DFT results

| formula | symmetry | case | functional | remark | result |
|---|---|---|---|---|---|
| tetragonal AuGaSe2 | P4_2/m | biaxial ε_∥ = +2%, (110) plane | PET-OMat-S (machine-learned potential) | without LO-TO splitting | highest zone-center phonon frequency 265 cm-1 |
| tetragonal Na2CdSnS4 | I-4 | - | optB88-vdW | - | volume 27.0 Å³/atom |
| monoclinic AlB2N3 | Cm | biaxial ε_∥ = -1%, (001) plane | LDA | - | energy relative to the unstrained cell 2.985 meV/atom; mean in-plane stress, positive in tension -5.794 GPa |
| monoclinic AgSn | P2/m | - | HISS | - | calculated band gap 0.00 eV |
| monoclinic ZrTaGe2Si2 | C2/m | - | PET-OMAD-S (machine-learned potential) | - | volume 16.2 Å³/atom |
| tetragonal Ba4MgSn | P4/mmm | - | HISS | without LO-TO splitting | highest zone-center phonon frequency 161 cm-1 |
| cubic In4As3P | Pm-3m | - | PBEsol | - | volume 22.0 Å³/atom |
| monoclinic In3GaN2As2 | Cm | biaxial ε_∥ = -0.5%, (010) plane | GAM | - | lowest optical phonon at the zone centre (negative if imaginary) 53.21 cm⁻¹ |
| tetragonal CdZn4S4Se | I-4m2 | - | SCAN+rVV10 | - | volume 20.9 Å³/atom |
| tetragonal Li2ClI | I-42d | biaxial ε_∥ = -3%, (001) plane | r2SCAN | - | calculated smallest direct gap 5.207 eV |
| rhombohedral Ni5Pb | R32 | - | PBEsol | - | volume 12.2 Å³/atom |
| cubic ScMnCuPt | F-43m | - | WC | - | net magnetic moment 1.04 μB/atom |
| orthorhombic Ti2VSi3 | Amm2 | - | PET-OMat-S (machine-learned potential) | - | formation energy -0.49 eV/atom |
| rhombohedral CaGeF6 | R-3 | - | PBEsol | doubtful: two programs disagree under PBEsol | volume 15.2 Å³/atom |
| rhombohedral Ga3AlBP5 | R3m | uniaxial ε_[11-20] = -2.25%, ε_⊥ = 0 | PBEsol | - | lowest optical phonon at the zone centre (negative if imaginary) 58.49 cm⁻¹ |
| rhombohedral GeBi2Te4 | R-3m | uniaxial ε_[0001] = -1.5%, ε_⊥ = 0 | GFN1-xTB (tight binding) | - | lowest optical phonon at the zone centre (negative if imaginary) -150.5 cm⁻¹ |
| tetragonal AgGaGeS4 (AGGS) | I-4 | - | PBEsol | - | hole mass (harmonic mean over directions) 1.412 m_e; shear modulus (Hill average) 19.74 GPa; Young's modulus (Hill average) 50.66 GPa; elastic constant C11 56.79 GPa; elastic constant C12 21.49 GPa |
| tetragonal Y2GaAlC | P4/mmm | - | PET-OMat-S (machine-learned potential) | - | formation energy -0.48 eV/atom |
| monoclinic HfSnSi2CGe3 | Cm | - | HSE06 | - | volume 20.1 Å³/atom |
| tetragonal SnGeO2 | P4mm | biaxial ε_∥ = -3%, (001) plane | r2SCAN+rVV10 | - | lowest optical phonon at the zone centre (negative if imaginary) 114.6 cm⁻¹ |
| TiCrNiAl | F-43m | +2.4% uniaxial strain along [001], other dimensions held | PBEsol+DMFT | - | largest lasting moment of a d shell in the paramagnet 2.481 μB; largest instantaneous moment of a d shell 2.980 μB |
| monoclinic Sr2LaTaO6 | C2/m | - | r2SCAN+D3(BJ) | - | hole mass (harmonic mean over directions) 3.153 m_e; highest zone-centre vibration of the computed cell 785.9 cm⁻¹ |
| hexagonal Ti2Te | P6_3/mmc | - | rev-vdW-DF2 | - | density of states within about 0.2 eV of the Fermi level 0.788 states/eV per atom |
| triclinic Hf2NbV5S12 | P1 | - | optB88-vdW | - | calculated smallest direct gap 0.509 eV |
| tetragonal Nb3Ru4Al | I4/mmm | - | r2SCAN+SOC | - | density of states within about 0.2 eV of the Fermi level 0.698 states/eV per atom |
| tetragonal YCo2Ge2 | I4/mmm | - | BEEF-vdW | - | volume 15.9 Å³/atom |
| orthorhombic PdAg | Fddd | - | optB86b-vdW | - | density of states within about 0.4 eV of the Fermi level 0.581 states/eV per atom |
| YFCl2 | C2/c | - | r2SCAN-L | - | volume 20.3 Å³/atom |
| orthorhombic Nb2TaMo | Pmmm | - | r2SCAN | - | density 11.09 g/cm³; mean distance to the nearest neighbour 2.788 Å; lattice constant a 3.269 Å; lattice constant b 4.517 Å; lattice constant c 4.693 Å; mean distance from the Ta site to its 8 nearest neighbours 2.824 Å |
| orthorhombic BaSr5Si2O10 | Fmm2 | - | r2SCAN | - | static dielectric constant 23.5 |
| orthorhombic Nb5Cu | Cmmm | - | HISS | - | calculated band gap 0.00 eV |
| cubic CaAuCu4 | F-43m | - | HISS+SOC | - | density of states within about 0.2 eV of the Fermi level 0.331 states/eV per atom |